- oxygen vacancy with 2 incorporated fluorine atoms near the interface of amorphous SiO2 on amorphous InGaZnO4, 2.2 Å into the amorphous InGaZnO4 from interface 1: r²SCAN (remark: one site in one model; a lower structure may be missing; not checked against measurements) ΔE_pass relative to F2 molecules, E_F at mid-gap of a-InGaZnO4 (negative = exothermic) -6.38 eV, energy of the passivation reaction with 2 HF that releases H2 (negative = exothermic), E_F at midgap of amorphous InGaZnO4 -0.75 eV
- an O vacancy with added 2 F near the interface of amorphous Al2O3 on amorphous InGaZnO4, 6.4 Å into the amorphous InGaZnO4 from interface 1: HSE (remark: one site in one model; the defect moves or rebonds away from this site; a lower structure may be missing; not checked against measurements) ΔE_pass relative to F2 molecules, E_F at mid-gap of a-InGaZnO4 (negative = exothermic) -3.73 eV, energy of the passivation reaction with 2 HF that releases H2 (negative = exothermic), E_F at midgap of amorphous InGaZnO4 2.08 eV